Calculated properties

When the F⁻ + NiH⁺ ion-pair channel of gas-phase NiHF under electron impact is calculated with B2GP-PLYP-D3(BJ)//ωB97X-D3(BJ) (remark: not checked against measurements), the 0 K thermochemical threshold energy is 9.53 eV.
When La-doped wurtzite GaN with La on 8.33% of cation sites ((0001) thin film under -1% biaxial strain, one quasirandom Ga₄₄La₄N₄₈ supercell) is calculated with r²SCAN (remark: not checked against measurements), the squared thickness-mode coupling factor k_t² is 1.4 %.
When SbMe3 adsorbed on hydroxylated α-Al2O3(0001), with 15.3 bridging OH per nm² (coverage 0.73 per nm², intact) is calculated with RPBE-D3//r²SCAN+rVV10 (remark: not checked against measurements), the binding energy to the surface (negative if bound) is -0.60 eV.
We ran r²SCAN+rVV10 on Pca2₁ Hf₀.₅Zr₀.₅O₂ with 6.25% Ge on the cation sites (polar-phase (001) in-plane lattice, ε∥ = -1%, this phase in its lowest-energy epitaxial orientation, single quasirandom Hf₁₅Zr₁₅Ge₂O₆₄ supercell) and found that its effective coordination of O atoms is 3.3 and its d_mean(O), bond length is 2.106 Å.
When an O atom (bonded to 2 In and 1 Ga; 2.44 Å from the defect) at interstitial H (charge -1; as H on metal; nearest metals In at 1.8 Å, In at 2.0 Å, In at 3.3 Å, Zn at 3.4 Å and Ga at 3.4 Å) in a-InGaZnO₄ (low density, 5.53 g/cc) is calculated with r²SCAN (remark: such values missed their lab check; a learned potential made the glass; usually not the lowest form at this charge), the ¹⁷O quadrupolar coupling constant C_Q is 5.67 MHz and the asymmetry parameter of the nuclear quadrupole interaction is 0.56.
We ran r²SCAN + Landauer transport on interstitial C at the Σ9 (221)[1-10] symmetric tilt grain boundary in fluorite CoSi2 (0.79 solutes per nm² of boundary) (remark: this method missed its lab check on pure metals' clean boundaries; may not be converged) and found that its additional specific resistance due to the solute is -0.16 fΩ m², its RA is 1.82 fΩ m², its ⟨R⟩, average electron reflection probability is 59.7 % and its area-normalized Landauer conductance is 0.3275 ×10¹⁵ S/m².
When O₃ on dimer-reconstructed diamond(100) (2×1) with a single H on each dimer atom (undissociated, 0.99 molecules/nm²) is calculated with r²SCAN+rVV10 (remark: the gap nearly closes, so it's sensitive to the cell and method), the shortest nonbonded distance from O of the adsorbed species to H of the substrate surface is 2.31 Å and the largest change in d(O–O) from the free to the adsorbed molecule is 0.024 Å.
When the gas-phase ligand exchange Rh(cod)Cp + AlH3 → RhH(cod) + AlH2Cp (cod: 1,5-cyclooctadiene) is calculated with ωB97X-D3(BJ), the relative entropy ΔS of the singlet TS in step 1 of 2 at 298 K and 1 bar (separated reactants as zero) is -165.2 J/(mol K) and the zero-point vibrational energy (ZPVE) of the transition state relative to the separated reactants for singlet step 1 of 2 is 7.2 kJ mol⁻¹.
When the reaction [C4H10O3Si]H* + Ru(EtCp)2 → [C4H10O3Si]Ru(EtCp)* + EtCpH (Ru(EtCp)2 = bis(ethylcyclopentadienyl)ruthenium) at a full inhibitor layer of butyltrihydroxysilane (bound by Si(nBu)(OH)3 → SiC4H11O3* + H*; 2.8 per nm²) on methylated amorphous SiO₂ as a model for SiOCH, with 2.8 Si–CH₃ nm⁻² and 1.4 OH nm⁻² (1.45 nm² of surface per supercell) is calculated with ωB97M-V//r²SCAN+rVV10 (remark: not checked against measurements; one patch of a glass that a learned potential made; the slab may have a lower form), the apparent activation energy relative to the separated reactants is 1.83 eV, the Ea from the adsorbed state is 2.74 eV, the reaction energy with the products still adsorbed, referenced to the separated reactants is 0.72 eV and the reaction energy from the separated reactants to the separated products is 2.10 eV.
We ran CCSD(T)//ωB97X-D3(BJ) on the gas-phase dissociative ionization e⁻ + GeH3Ph → GeH2Ph⁺ + H + 2 e⁻ (remark: not checked against measurements) and found that its 0 K thermochemical threshold energy is 10.37 eV.
We ran r²SCAN + Boltzmann transport with a constant mean free path on Au3In (Pmmn) (r2SCAN structure, axes a < c < b) (remark: not checked against measurements) and found that its relative resistivity change in a transverse magnetic field (orbital effect, averaged over three axes, B times mean free path of 100 T nm) is 2.7 %, its relative resistivity change in a transverse magnetic field (orbital effect, averaged over three axes, B times mean free path of 1000 T nm) is 51 %, its orbital Δρ∥/ρ0 averaged over three axes at Bℓ = 100 T·nm is 1.4 % and its orbital Δρ∥/ρ0 averaged over three axes at Bℓ = 1000 T·nm is 21 %.
We ran r²SCAN+rVV10 on one CO2 molecule in Si₃₂C₁₆O₄₈H₃₂ supercell representing OSG (SiCOH) with one CH₂ bridge per three oxygen bridges (static, min.-energy site, 1 cell, d(center–nearest atom) = 2.76 Å in pristine glass, min. contact d(O···H) = 2.62 Å) (remark: the glass is a bond-switching model) and found that its harmonic vibrational frequency of the guest's 7th highest mode with the glass atoms frozen is 80 cm-1, its harmonic vibrational frequency of the guest's 8th highest mode with the glass atoms frozen is 60 cm-1 and its harmonic vibrational frequency of the guest's 9th highest mode with the glass atoms frozen is 40 cm-1.
When the etch step (*Ge)(*Si)SiCl2 + HCl(g) → (*Si)SiCl3 + *GeH (HCl breaking the Si-Ge back bond; once the site has reacted with 1 Cl2) on Si₀.₅Ge₀.₅(100)-(2×1) with one Cl per dimer atom (periodic surface cell, 1.22 nm² in area) is calculated with r²SCAN+rVV10 (remark: this method missed its lab check on barriers; a lower path may exist; includes the strain of a crowded layer; one random arrangement of the alloy), the intrinsic activation energy (relative to the adsorbed reactant) is 1.69 eV, the ETS relative to the separated reactants is 1.51 eV and the overall activation barrier (maximum energy increase from any state to a subsequent one) is 1.69 eV.
We ran rev-vdW-DF2//r²SCAN+rVV10 on the reaction Sn(tfac)2* + Htfac(g) → Sn(tfac)3* + H* (on O) (tfac = trifluoroacetylacetonate) at a top Sn atom (originally bonded to 5 O) on bare rutile SnO2(110) (1.29 nm² cell) (remark: not checked against measurements; a state may be metastable; crowded by its periodic images; sensitive to the slab's thickness) and found that its ligand-uptake reaction energy is -0.61 eV.
When the gas-phase dissociative ionization e⁻ + AsH2(SMe) → AsH(SMe)⁺ + H + 2 e⁻ is calculated with ωB97M-V//ωB97X-D3(BJ) (remark: not checked against measurements), the 0 K thermochemical threshold energy is 10.41 eV.
We ran PBE0-D3(BJ) on the gas-phase reaction Sn(nBu)Cl3 → SnCl3 + nBu and found that its length of the Sn-C bond to the dissociating ligand before dissociation is 2.136 Å, its total Wiberg-Mayer bond order to the leaving ligand is 0.84, its reciprocal of the compliance constant of the bond that breaks is 204 N/m, its Bader charge of the leaving ligand in the reactant is -0.18 e and its electronic bond dissociation energy without fragment relaxation is 304 kJ mol⁻¹.
We ran DD-r²SCAN on an interstitial fluorine atom (Fᵢ) in monoclinic ZrO₂ (total spin moment of 2 μB in the +1 charge state and 1 μB in the 0 charge state, with a metastable structure in the +1 charge state) (remark: the same atoms are lower as another defect; the host also self-traps holes; such values missed their lab check) and found that its vertical hole photoionization energy of the defect in charge state +1 is 1.96 eV.
When an N atom (in C2H6N; bonded to 2 C, and to 2 Ru of the surface) of the adsorbed product of the step Ti(NMe2)4 → Ti(NMe2)3* + NMe2* on pristine ruthenium (0001) substrate (surface concentration Γ = 0.99 nm⁻²) is calculated with r²SCAN ΔSCF on r²SCAN+rVV10 geometries (remark: not checked against measurements; the product may have lower forms), the ΔBE(N 1s) relative to N bound to 2 C and Ti in TDMAT vapor, with the surface's pre-adsorption work function φ added is 0.64 eV, the initial-state part of the N 1s shift (relative to N bonded to 2 C and Ti in gaseous Ti(NMe2)4, after adding the adsorbate-free surface's work function) is 3.11 eV and the final-state (screening) part of the N 1s shift (relative to N bonded to 2 C and Ti in gaseous Ti(NMe2)4, after adding the adsorbate-free surface's work function) is -2.47 eV.
When the interstitial-substitutional H-S pair (S on the Cu site) in Cu (Fm-3m) (108-site supercell, pair separation 4.00 Å, 1 common host neighbor, H coordinated by 6 Cu) is calculated with PBEsol on rescaled r²SCAN geometries (remark: not checked against measurements), the binding energy (positive for attraction) is -0.026 eV.
When (001)-oriented polar orthorhombic Hf₀.₅Zr₀.₅O₂ (space group Pca2_1) between short-circuited (110)-oriented tungsten electrodes (8 cation planes thick, ordered alloy, bcc W strained to fit the film, abrupt single-domain model, polarization counted from cubic fluorite, with Nb in place of all the outermost cations and 1/2 O added for each outermost cation at its top interface, at the top electrode) is calculated with LDA on r²SCAN+rVV10 geometries (remark: the same calculation in r2SCAN+rVV10 missed its lab check; includes any change in the interface's bonding), the switching-induced shift of the electron injection barrier (P away from minus toward the electrode) is 0.20 eV.
When a carbon atom occupying an oxygen lattice site neighboring a sulfur atom occupying an oxygen lattice site (CO–SO) in monoclinic HfO₂ (charge 0, on the O site with 3 Hf at 2.04 to 2.14 Å and the O site with 4 Hf at 2.14 to 2.25 Å, atom: Hf with 5 O at 2.05 to 2.33 Å, 1 C at 2.18 Å and 1 S at 2.55 Å, 2.2 Å from the defect) is calculated with PBEsol ΔSCF on r²SCAN geometries (remark: such values missed their lab check, which had only other elements; the frozen core may make Hf's shifts 10 to 20% too large), the Hf 4f XPS chemical shift relative to the defect-free host is -0.67 eV.
When a C atom (in C6H18HfN3; bonded to 3 H and N; C-N 1.45 Å) of the adsorbed product of the step Hf(NMe2)4 → Hf(NMe2)3* + NMe2* on bare Rh(111) (coverage 1.01 per nm²) is calculated with RPBE ΔSCF on r²SCAN+rVV10 geometries (remark: not checked against measurements; the product may have lower forms; the hole is probably overscreened in this small cell), the BE(C 1s) + Φ(adsorbate-free surface) − BE(C 1s, C bonded to 3 H and N in Hf(NMe2)4 gas) is -0.34 eV.
When Pca2₁ Hf₀.₅Zr₀.₅O₂ with 6.25% Ce on the cation sites ((111)-oriented film at -3% epitaxial strain, biaxial, one Hf₁₅Zr₁₅Ce₂O₆₄ special quasirandom structure, uniform switching through the Pbcm phase, oxygen ions passing through the cation planes) is calculated with r²SCAN (remark: the same calculation in r2SCAN+rVV10 missed its lab check; real films switch at far lower fields), the forward-switching intrinsic Ec, from the steepest gradient of the energy–polarization path is 16.2 MV/cm and the intrinsic coercive field from max. dE/dP along the path, backward switching is 15.0 MV/cm.
When a Zn atom (bonded to 4 O; 2.68 Å from the defect) at interstitial H (charge -1; as H on metal; nearest metals In at 1.8 Å, Ga at 2.6 Å, Zn at 2.7 Å, Zn at 2.7 Å and In at 2.7 Å) in amorphous In-Ga-Zn-O (In:Ga:Zn = 2:1:1) is calculated with r²SCAN (remark: not checked against measurements; a learned potential made the glass; usually not the lowest form at this charge; includes a lasting rearrangement of the glass; without the cell's charged background, about 0.2 eV higher per unit of positive charge; with the core hole its sign may differ), the initial-state ΔBE(Zn 1s) vs. the Zn mean in the defect-free film is -0.26 eV and the change in the atom's initial-state Zn 1s binding energy on introducing the defect is -0.13 eV.
We ran r²SCAN ΔSCF on an interstitial hydrogen atom (Hᵢ) in diamond-cubic Ge (Fd-3m) (at the measured lattice, charge -1, atom: Ge with 1 H at 1.66 Å and 4 Ge at 2.43 to 2.74 Å, 1.7 Å from the defect) (remark: such values missed their lab check; one k-point can split like atoms by about 0.3 eV) and found that its Ge 2p XPS chemical shift relative to the defect-free host is -0.48 eV, its initial-state contribution to the Ge 2p core-level shift relative to the perfect crystal is -0.53 eV and its core-hole screening component of the germanium 2p XPS chemical shift vs. the defect-free crystal is 0.05 eV.
We ran r²SCAN on an O atom (bonded to 2 In and 1 Zn; 2.98 Å from the defect) at an O vacancy holding one H (charge +1; as H on metal; the missing O was bonded to 2 In and 1 Zn; nearest metals In at 2.0 Å, Zn at 2.1 Å, In at 2.2 Å, In at 3.1 Å and Zn at 3.7 Å) in amorphous In-Zn-O with In:Zn = 1:1 (remark: such values missed their lab check; a learned potential made the glass; the sign means little, as η is near 1) and found that its ¹⁷O quadrupolar coupling constant C_Q is -4.62 MHz and its asymmetry parameter of the nuclear quadrupole interaction is 0.94.
When gaseous AlH(NMe3) (name: hydrido(trimethylamine)aluminium) is calculated with ωB97M-V without VV10//ωB97X-D3(BJ) (remark: not checked against measurements), the mean static electronic polarisability is 14.9 Å3.
When the asymmetric Σ3 [1-10] tilt boundary joining the (774) and (558) planes of two body-centred cubic tungsten grains is calculated with r²SCAN (remark: not checked against measurements), the separation energy per unit area with respect to the crystal's relaxed free surfaces is 5.25 J/m2 and the energy per unit area to cleave the defect-free crystal along the boundary planes is 7.77 J/m2.
We ran ωB97X-D3(BJ) on gaseous SiCl(CH3)2(NHNH2) and found that its electric dipole moment is 1.94 D.
We ran rev-vdW-DF2 on the elementary step AlH(CH₃)* → AlH* + CH₃* on IrAl(110) with mixed Al/Ir termination (remark: the barrier may be far too high, as the path may not begin at the reactant's lowest pose; an earlier saddle may be higher) and found that its Al-C separation at the saddle point for the dissociating bond is 3.54 Å, its magnitude of the imaginary frequency at the transition state in the rigid-slab approximation is 178 cm-1, its net charge on the adsorbate at the saddle point (Bader partitioning) is 0.82 e and its zero-point energy contribution to the forward activation barrier is -0.05 eV.
When ZrO₂:(Lu,Ta) in the polar Pca2₁ phase, on 6.25% and 6.25% of cation sites respectively (zero stress, one Zr₂₈Lu₂Ta₂O₆₄ SQS supercell, coherent switching, oxygen moving across the cation planes, Pbcm pathway) is calculated with GGA-PBEsol (remark: the same calculation in r2SCAN+rVV10 missed its lab check; real films switch at far lower fields), the forward-switching intrinsic Ec, from the steepest gradient of the energy–polarization path is 14.8 MV/cm and the intrinsic coercive field from max. dE/dP along the path, backward switching is 14.9 MV/cm.
When Ag_Si in CoSi(100) (Co/Si-terminated, site depth 4.4 Å) is calculated with rev-vdW-DF2 (remark: this method missed its lab check on pure metals; the clean slab may be magnetic), the energy to replace one silicon atom with silver using the elemental solids as reservoirs is 3.03 eV.